MGGAC gives substitutional cadmium on the gallium site in GaIn<sub>5</sub>Mg<sub>4</sub> (space group P4/mmm, no. 123) (site fraction 1/4) a DOS near E<sub>F</sub> (about ±0.4 eV) of 0.352 states/eV per atom.
PBEsol gives GaCa<sub>3</sub>O (space group Pm-3m, no. 221) a DOS near E<sub>F</sub> (about ±0.4 eV) of 0.579 states/eV per atom.
LDA predicts that SnCdPb<sub>2</sub>Te<sub>4</sub> (space group P4/mmm, no. 123) (remark: doubtful) has a DOS near E<sub>F</sub> (about ±0.4 eV) of 0.220 states/eV per atom.
r2SCAN predicts that Nb<sub>2</sub>TaTi<sub>3</sub>GeSi<sub>2</sub> (space group Amm2, no. 38) has a DOS near E<sub>F</sub> (about ±0.4 eV) of 0.736 states/eV per atom, a Voigt–Reuss–Hill shear modulus of 91.75 GPa, a Hill Young's modulus E<sub>H</sub> of 234.9 GPa, an energy of mixing ΔE<sub>mix</sub> (reference states: Ti<sub>3</sub>Nb<sub>3</sub>GeSi<sub>2</sub> and Ti<sub>3</sub>Ta<sub>3</sub>GeSi<sub>2</sub>, both in space group P-62m) of -0.148 meV per atom, a Poisson's ratio ν<sub>H</sub> in the Hill approximation of 0.280 and a speed of sound (longitudinal, polycrystalline) of 6.381 km/s.
TASK gives a neutral vacant zirconium site in Ti<sub>3</sub>Zr<sub>3</sub>GeSi<sub>2</sub> (space group P31m, no. 157) (calculated in a cell of 27 atoms) a DOS near E<sub>F</sub> (about ±0.4 eV) of 0.683 states/eV per atom.
PBEsol predicts that substitutional zirconium on the titanium site in MnTi<sub>2</sub>F<sub>9</sub> (space group P-3m1, no. 164) (doped with 25% zirconium) has a DOS near E<sub>F</sub> (about ±0.4 eV) of 0.392 states/eV per atom, a degree of spin polarisation around E<sub>F</sub> of 78.97 %, a total magnetic moment per cell of 12 μ_B and a highest spin moment of any atom of 4.278 μ_B.
PBEsol+SOC predicts that KRbCo4Se4 (space group Cmmm) has a DOS near E<sub>F</sub> (about ±0.4 eV) of 0.862 states/eV per atom, a highest spin moment of any atom of 0.753 μ_B, a maximum absolute local orbital moment of 0.018 μ_B and an energy of mixing ΔE<sub>mix</sub> (reference states: RbCo<sub>2</sub>Se<sub>2</sub> and KCo<sub>2</sub>Se<sub>2</sub>, both in space group I4/mmm) of 2.096 meV per atom.
r2SCAN predicts that AlPt<sub>2</sub>Ti (space group P4/mmm, no. 123) has a DOS near E<sub>F</sub> (about ±0.4 eV) of 0.683 states/eV per atom.
HSEsol predicts that a neutral yttrium antisite on the rhodium site (site 2 of 2) in AuRh<sub>3</sub>Y<sub>4</sub> (space group P4/mmm, no. 123) (calculated in a cell of 32 atoms) has a DOS near E<sub>F</sub> (about ±0.4 eV) of 0.479 states/eV per atom.
optB88-vdW gives a neutral niobium interstitial in Ru<sub>3</sub>Nb<sub>2</sub>Y (space group P4/mmm, no. 123) (calculated in a cell of 24 atoms) a DOS near E<sub>F</sub> (about ±0.4 eV) of 0.824 states/eV per atom.
LDA gives CuPt<sub>3</sub>CaBa (space group R3m, no. 160) a DOS near E<sub>F</sub> (about ±0.4 eV) of 0.453 states/eV per atom.
r2SCAN predicts that a neutral vacant tin site (site 1 of 3) in Sn<sub>4</sub>ZnCu<sub>3</sub>Sr<sub>2</sub> (space group P-4m2, no. 115) (calculated in a cell of 30 atoms) has a DOS near E<sub>F</sub> (about ±0.4 eV) of 0.356 states/eV per atom.
PBEsol predicts that a neutral vacant germanium site (4-fold site) in Ir<sub>4</sub>NbLa<sub>2</sub>Ge<sub>3</sub> (space group P-4m2, no. 115) (calculated in a cell of 30 atoms) has a DOS near E<sub>F</sub> (about ±0.4 eV) of 0.617 states/eV per atom.
PBEsol predicts that a neutral vacant barium site (14-fold site) in BiPd<sub>2</sub>Ba<sub>5</sub> (space group Fmmm, no. 69) (calculated in a cell of 32 atoms) (remark: doubtful: the average over energy may be far from the value at the Fermi level itself, and can even change the other way) has a DOS near E<sub>F</sub> (about ±0.4 eV) of 0.806 states/eV per atom.
r2SCAN gives substitutional nickel on the gold site in AuPdLa<sub>2</sub>Mg<sub>4</sub> (space group Amm2, no. 38) (site fraction 1/4) a DOS near E<sub>F</sub> (about ±0.4 eV) of 0.563 states/eV per atom.
LDA predicts that a neutral iron antisite on the cobalt site in Ga<sub>2</sub>CoIr<sub>2</sub>FeHf<sub>2</sub> (space group P-4m2, no. 115) (calculated in a cell of 32 atoms) (remark: doubtful) has a DOS near E<sub>F</sub> (about ±0.4 eV) of 0.472 states/eV per atom, a degree of spin polarisation around E<sub>F</sub> of 2.87 %, a total magnetic moment per cell of 2.414 μ_B and a highest spin moment of any atom of 0.850 μ_B.